First-principles data

[r2SCAN] Mn₂Rh (space group Cmcm): energy required to release solid manganese = 0.33 eV per Mn atom